Calculated properties

According to SOGGA, the Pd<sub>8</sub>CuGe<sub>2</sub>(001) surface [Immm, #71] (slab thickness = 5.7 Å) (remark: doubtful: it includes the strain energy of another functional's geometry) has a surface energy per unit area of 1.83 J m-2.
At the SOGGA level, the TaWSi<sub>4</sub>(101) surface [P4/mmm, #123] (slab thickness = 12.0 Å) shows a surface energy per unit area of 2.64 J m-2.
According to DFT (LDA), the ordered MgS<sub>0.5</sub>Se<sub>0.5</sub>(010) surface [Pmmn, #59] (slab thickness = 16.0 Å) (remark: doubtful: it includes the strain energy of another functional's geometry) has a surface energy per unit area of 0.59 J m-2.
According to SevenNet-l3i5+D3(BJ) (machine-learned potential), the KSmF<sub>4</sub>(001) surface [Pnma, #62] (slab thickness = 7.7 Å) has a surface energy per unit area of 0.59 J m-2.
At the DFT (LDA) level, the CaCo<sub>2</sub>As<sub>2</sub>(100) surface [P4/nmm, #129] (slab thickness = 8.1 Å) (remark: doubtful: it includes the strain energy of another functional's geometry) shows a surface energy per unit area of 1.29 J m-2.
According to DFT (r2SCAN), the Zr<sub>3</sub>TaSi<sub>2</sub>(110) surface [Fmm2, #42] (slab thickness = 11.3 Å) has a surface energy per unit area of 2.32 J m-2.
At the HSE12 level, the TiCoAl(100) surface [Cmcm, #63] (slab thickness = 7.7 Å) (remark: doubtful: it includes the strain energy of another functional's geometry) shows a surface energy per unit area of 2.36 J m-2.
At the DFT-PBEsol level, the (010) surface of Y6P5As [C2/m] (11.9 Å film) shows a surface energy per unit area of 1.65 J m-2.
According to PET-OMat-S (machine-learned potential), the (110) surface of ScNiCu [I4mm] (11.3 Å film) has a surface energy per unit area of 1.22 J m-2.
According to PET-MAD-S 1.6 (machine-learned potential), the (100) surface of FrGaP [Immm] (7.7 Å film) has a surface energy per unit area of 0.68 J m-2.
According to DFT (LDA), the (100) surface of Zr2ZnIn [I4/mmm] (4.3 Å film) (remark: doubtful: it includes the strain energy of another functional's geometry) has a surface energy per unit area of 1.67 J m-2.
According to r²SCAN+SOC, the (11-20) surface of La2AgSi3 [P-6m2] (8.4 Å film) (remark: doubtful: it includes the strain energy of another functional's geometry) has a surface energy per unit area of 1.05 J m-2.
According to PBEsol+D3(BJ), the (11-20) surface of CsPbBiCl6 [P312] (7.3 Å film) (remark: doubtful: it includes the strain energy of another functional's geometry) has a surface energy per unit area of 0.22 J m-2.
According to SevenNet-l3i5 (machine-learned potential), the ordered GeS<sub>0.5</sub>Te<sub>0.5</sub>(010) surface [P2<sub>1</sub>/m, #11] (slab thickness = 8.0 Å) has a surface energy per unit area of 0.09 J m-2.
At the MACE-MPA-0+D3(BJ) (machine-learned potential) level, the potassium metatantalate(010) surface [C2/c, #15] (slab thickness = 10.6 Å) shows a surface energy per unit area of 0.75 J m-2.
According to DFT (r2SCAN), the Mg<sub>2</sub>Zn<sub>3</sub>SSe<sub>4</sub>(11-20) surface [R3m, #160] (slab thickness = 4.0 Å) has a surface energy per unit area of 0.37 J m-2.